Calculated properties

formula & case & theory & remark & energy relative to AbC AccA stacking [meV per unit cell] & vdW gap d$_{vdW}$ (atomic plane to atomic plane) [Å] \\
\hline
bilayer of GaSe-type GaInSe2 (Se-Ga-In-Se from the bottom) on ZrSe2 in AbC CbbC stacking & anion positions in capital letters, lowest plane first, strained to remove the lattice mismatch & optB86b-vdW & not checked against measurements; sensitive to the choice of valence shells & 80.13 & 3.690 \\